Simulation summary

reaction MoH2Cp2* → MoHCp2* + H* on Mo(110) precovered with 6.8 O per nm², simulation cell of 1.75 nm² in the surface plane | RPBE//rev-vdW-DF2 | energy of the transition state relative to the gas-phase reactant: -1.30 eV
dissociation of adsorbed Ir(CH₂CHCH₂)₃ to adsorbed Ir(CH₂CHCH₂)₂ and CH₂CHCH₂ on the Ir(111) surface with NH preadsorbed at a coverage of 3.7 nm⁻², simulation cell of 1.61 nm² in the surface plane | RPBE//rev-vdW-DF2 (remark: counts from the reactant's rearranged layer; the top may be too high, as its layer is in a higher form than the reactant's; the search may have missed a lower arrangement of the layer; any barrier to entering the layer is left out; DFT didn't follow the whole path; the saddle is mainly another motion than the bond's breaking) | energy of the transition state relative to the gas-phase reactant: 1.83 eV
reaction Rh(MeCp)(chd)* → Rh(cyclo[C(CH2)CHCHCHCH])(chd)* + H* on Rh(111) precovered with 5.7 NH per nm², 1.57 nm² cell, chd: 1,3-cyclohexadiene | rev-vdW-DF2 (remark: this method missed its lab check on clean surfaces' barriers; the barrier may be far too high, as the path may not begin at the reactant's lowest pose; any barrier to entering the layer is left out) | energy of the transition state relative to the gas-phase reactant: 0.26 eV
reaction Ru(cymene)(chd)* → Ru(cyclo[C(CH(CH3)2)CHCHC(CH2)CHCH])(chd)* + H* on Ru(0001) precovered with 5.0 O per nm², 1.59 nm² cell, chd: 1,3-cyclohexadiene, cymene: p-cymene | optB88-vdW//rev-vdW-DF2 (remark: the same calculation in rev-vdW-DF2 missed its lab check on clean surfaces' barriers; any barrier to entering the layer is left out) | energy of the transition state relative to the gas-phase reactant: -1.02 eV